First-principles data

When a neutral C-site vacancy (next to 5 Ta and 1 Zr) in Ta<sub>3</sub>ZrC<sub>4</sub> (I4/mmm) (40-atom cell, from the pure elements) is calculated with OFR2 (remark: doubtful: it includes the strain energy of another functional's geometry), the defect formation energy is 0.74 eV. We ran r²SCAN on a neutral Cd-site vacancy (site 5 of 7) in Cd<sub>7</sub>STe<sub>6</sub> (R3m) (42-atom cell, from the pure elements) and found that its defect formation energy is 3.15 eV. We ran PET-MAD-S 1.6 (machine-learned potential) on a neutral Ca-site vacancy (site 2 of 2) in Hf<sub>2</sub>YCa<sub>3</sub>As<sub>6</sub> (C2/m) (36-atom cell, from the pure elements) and found that its defect formation energy is 5.10 eV. When a neutral S-site vacancy (site 3 of 3) in ordered W<sub>0.75</sub>Mo<sub>0.25</sub>S<sub>1.5</sub>Se<sub>0.5</sub> (P-6m2) (36-atom cell, from the pure elements) is calculated with rVV10, the defect formation energy is 3.09 eV. When a neutral Sn vacancy (site 3 of 3) in La2Ir3PtSn4 (P-4m2) (30-atom cell, from the pure elements) is calculated with HSE06 (remark: doubtful: it includes the strain energy of another functional's geometry), the defect formation energy is 2.94 eV. When a neutral Pt vacancy in MoRh4Pt4 (I4/mmm) (27-atom cell, from the pure elements) is calculated with PBEsol, the defect formation energy is 2.00 eV. We ran r²SCAN on a neutral Mo-on-Ti antisite defect in Pd<sub>6</sub>MoTi (Pmm2) (32-atom cell, from the pure elements) and found that its defect formation energy is 2.38 eV. When a neutral V vacancy in VW2CN2 (P-6m2) (24-atom cell, from the pure elements) is calculated with PET-OMat-S (machine-learned potential), the defect formation energy is 2.31 eV. We ran HSE06 on a neutral Sn-site vacancy in SnIr<sub>2</sub>U<sub>2</sub> (P4/mbm) (30-atom cell, from the pure elements) (remark: doubtful: it includes the strain energy of another functional's geometry) and found that its defect formation energy is 2.83 eV. When a neutral Cd-site vacancy (next to 3 S and 1 Se) in Cd<sub>3</sub>SSe<sub>2</sub> (P6<sub>3</sub>mc) (48-atom cell, from the pure elements) is calculated with r²SCAN, the defect formation energy is 4.25 eV. We ran r²SCAN on a neutral Pd-site vacancy (next to 2 Mg, 2 Mo and 8 Pd) in Pd<sub>6</sub>MoMg (P4/mmm) (32-atom cell, from the pure elements) and found that its defect formation energy is 1.90 eV. We ran PBEsol on the neutral S self-interstitial in ordered In<sub>1.5</sub>Ga<sub>0.5</sub>S<sub>2</sub>Te (Cm) (30-atom cell, from the pure elements) and found that its defect formation energy is -0.06 eV. We ran HSE06 on a neutral Mn-on-Al antisite defect in WMnAl<sub>2</sub>O<sub>8</sub> (Cmmm) (48-atom cell, from the pure elements) (remark: doubtful: it includes the strain energy of another functional's geometry) and found that its defect formation energy is 3.24 eV. We ran HSE06 on a neutral Sn vacancy (6-fold site) in Sn3P4 (R-3m) (28-atom cell, Sn-rich) (remark: doubtful: it includes the strain energy of another functional's geometry) and found that its defect formation energy is 2.80 eV. We ran mBEEF on a neutral Sr vacancy in SrCuSi3 (I4mm) (25-atom cell, from the pure elements) (remark: doubtful: it includes the strain energy of another functional's geometry) and found that its defect formation energy is 3.01 eV. We ran PET-OMat-S (machine-learned potential) on a neutral Cr-site vacancy in Ni<sub>3</sub>CrTe<sub>4</sub> (P-43m) (32-atom cell, from the pure elements) and found that its defect formation energy is 1.02 eV.